Computed values

rVV10 run on orthorhombic Ta₆Te₃S [Amm2], uniaxial strain ∥ [010]: -2% finished: average DOS within approximately ±0.2 eV of the Fermi level = 0.631 states/eV per atom, strain energy Es = 5.485 meV atom⁻¹, uniaxial stress (+ tensile, − compressive) = -3.886 GPa
PET-OMat-S (machine-learned potential) run on trigonal MgYAlPb₂ [P3m1] finished: E_form = -0.14 eV atom⁻¹